First-principles data

crystal	space group	case	method	CBM depth below vacuum [eV]
Se4TeZr	P2/m	2D form, thickness 1 layer	HSE06+D3	4.51